TiSi₂(001) (Strukturbericht C54, clean surface), C atom (bonded to 3 H and C, and to Ti of the surface) of intact adsorbed C2H6, coverage 0.64 per nm² by RPBE ΔSCF on r²SCAN+rVV10 geometries (remark: not checked against measurements; the thin slab distorts; the surface is metastable, as it has a lower form) -> binding-energy shift ΔE_B of the C 1s level from that of C bound to 3 H and one C in gaseous C₂H₆ after addition of the adsorbate-free surface's work function φ -1.71 eV
bare rutile TiO2(110), C atom (in C2H6N; bonded to 3 H and N; one of 2 alike) of the adsorbed product of the step Hf(NMe2)4 → Hf(NMe2)3* + NMe2*, coverage 0.87 per nm² by HSE06 ΔSCF on r²SCAN+rVV10 geometries (remark: not checked against measurements; the product may have lower forms) -> shift of the carbon 1s binding energy from that of carbon bonded to 3 H and one N in tetrakis(dimethylamino)hafnium vapour 0.25 eV